Task: estimate the MACE-MPA-0 (machine-learned potential) result for Y3MnAl3Ga2 in P-62m (remark: without LO-TO splitting).
Answer: ω_max(Γ) 273 cm-1

Q: What does PET-OMat-S (machine-learned potential) give for LaAg4In in Cmmm (remark: without LO-TO splitting)?
A: The ω_max(Γ) is 185 cm-1.

Task: estimate the rVV10 result for C46H26Br6N8O12 in P-1 (at 1.5 gigapascals) (remark: without LO-TO splitting).
Answer: ω_max(Γ) 3212 cm-1

Task: estimate the EAM (force field) result for TiCu6Al6 in Immm (remark: without LO-TO splitting).
Answer: ω_max(Γ) 320 cm-1

Task: estimate the SevenNet-l3i5 (machine-learned potential) result for Ba4HgPb2 in R-3m (remark: without LO-TO splitting).
Answer: ω_max(Γ) 75 cm-1

Q: What does GGA-PBEsol give for Mg3Ga2O6 in R3m (remark: without LO-TO splitting)?
A: The ω_max(Γ) is 680 cm-1.

Task: estimate the HSE result for SrAg4Ge3 in P4/mmm (remark: without LO-TO splitting).
Answer: ω_max(Γ) 225 cm-1

Q: What does PET-OMat-S (machine-learned potential) give for Mn2CoSi3 in Cmmm (remark: not the ground state; without LO-TO splitting)?
A: The ω_max(Γ) is 448 cm-1.

Task: estimate the PET-OMAD-S (machine-learned potential) result for TaCu3 in Fm-3m (remark: without LO-TO splitting).
Answer: ω_max(Γ) 219 cm-1

Task: estimate the MACE-MPA-0 (machine-learned potential) result for Gd2CoAl4Sn2 in I4/mmm (remark: without LO-TO splitting).
Answer: ω_max(Γ) 378 cm-1

Task: estimate the MACE-MPA-0 (machine-learned potential) result for ZnSnSeTe in I-4m2 (remark: without LO-TO splitting).
Answer: ω_max(Γ) 146 cm-1

Q: What does PET-OMAD-S (machine-learned potential) give for Hf2In2C in R-3m (remark: without LO-TO splitting)?
A: The ω_max(Γ) is 608 cm-1.

Q: What does HSE give for VCu3 in Pm-3m (remark: doubtful; without LO-TO splitting)?
A: The ω_max(Γ) is 246 cm-1.

Task: estimate the SevenNet-l3i5 (machine-learned potential) result for Y6Al3O2 in I4/mmm (remark: without LO-TO splitting).
Answer: ω_max(Γ) 278 cm-1

Q: What does MACE-MPA-0 (machine-learned potential) give for Zr6FeNi in I4/mmm (remark: without LO-TO splitting)?
A: The ω_max(Γ) is 163 cm-1.

Q: What does PET-OMat-S (machine-learned potential) give for Hf4AlC2As in P-6m2 (remark: without LO-TO splitting)?
A: The ω_max(Γ) is 560 cm-1.